Calculated properties

Calculations on substitutional In on one Si site 0.6 Å below the Si-terminated C54-TiSi2(111) surface (indexed with a < b < c) with r2SCAN+rVV10 on rescaled rev-vdW-DF2 geometries (remark: the same calculation in rev-vdW-DF2 missed its lab check on pure metals; the clean surface is partly reconstructed) yield an E_form(In_Si) with respect to InH3(g) − 3/2 H2(g) and solid Si of -1.61 eV and a segregation energy E_seg with respect to the same type of site at a depth of 4.4 Å (negative if this site is favoured) of -1.18 eV.
With RPBE on rescaled rev-vdW-DF2 geometries, we obtain for Sb substituting for one Mo atom in the first layer of the Mo(110) surface (remark: the same calculation in rev-vdW-DF2 missed its lab check on pure metals) an E_form(Sb_Mo) with respect to SbH3(g) − 3/2 H2(g) and solid Mo of -2.76 eV and a segregation energy E_seg with respect to the same type of site at a depth of 4.4 Å (negative if this site is favoured) of -2.60 eV.
With BEEF-vdW on rescaled rev-vdW-DF2 geometries, we obtain for a single nitrogen atom substituted into the tungsten lattice 2.2 Å beneath the (110) face (N moves off-site on relaxation) (remark: the same calculation in rev-vdW-DF2 missed its lab check on pure metals) an E_form(N_W) with respect to NH3(g) − 3/2 H2(g) and solid W of 2.91 eV and a segregation energy E_seg with respect to the same type of site at a depth of 4.4 Å (negative if this site is favoured) of -0.31 eV.
Calculations on Mg in place of one Si atom 4.4 Å below the Si-terminated tetragonal MoSi2(112) surface with RPBE on rescaled rev-vdW-DF2 geometries (remark: the same calculation in rev-vdW-DF2 missed its lab check on pure metals) yield an E_f(Mg_Si) with respect to solid Mg and Si of 1.47 eV.
With r2SCAN+rVV10 on rescaled rev-vdW-DF2 geometries, we obtain for zinc substituted for one silicon atom 2.6 Å beneath the silicon-terminated (011) surface of RhSi with the MnP-type structure (unit cell with b < a < c) (remark: the same calculation in rev-vdW-DF2 missed its lab check on pure metals) an E_f(Zn_Si) with respect to solid Zn and Si of 1.58 eV and a segregation energy E_seg with respect to the same type of site at a depth of 4.2 Å (negative if this site is favoured) of 0.03 eV.
With r2SCAN+rVV10 on rescaled rev-vdW-DF2 geometries, we obtain for a single arsenic atom substituted into the copper lattice 1.8 Å beneath the (100) face (remark: the same calculation in rev-vdW-DF2 missed its lab check on pure metals) an E_form(As_Cu) with respect to AsH3(g) − 3/2 H2(g) and solid Cu of -0.23 eV and a segregation energy E_seg with respect to the same type of site at a depth of 5.4 Å (negative if this site is favoured) of 0.20 eV.
Calculations on a single platinum atom substituted into the rhodium lattice 4.3 Å beneath the (111) face with RPBE on rescaled rev-vdW-DF2 geometries (remark: the same calculation in rev-vdW-DF2 missed its lab check on pure metals) yield an E_f(Pt_Rh) with respect to solid Pt and Rh of -0.07 eV.
With r2SCAN+rVV10 on rescaled rev-vdW-DF2 geometries, we obtain for CuAl2(001) (θ phase, Al termination) with N on one top-plane Al site (N moves off-site on relaxation) (remark: the same calculation in rev-vdW-DF2 missed its lab check on pure metals) an E_form(N_Al) with respect to NH3(g) − 3/2 H2(g) and solid Al of 0.66 eV.